Computed values

- amorphous Si3N4 with 4.3 NH2 and 4.3 NH per nm², surface Si atom (bonded to 4 N; 3.6 Å below the adsorbate-free surface's top heavy atom) beside reacted MeSO3H (split into CH3O3S (on Si) and H (on N)), coverage 0.86 per nm²: r²SCAN+rVV10 (remark: one small patch, and a learned potential made the glass; the surface is metastable, as it has a lower form; other products may be lower) smallest bonded Si–N distance 1.73 Å, longest Si–N bond length 1.78 Å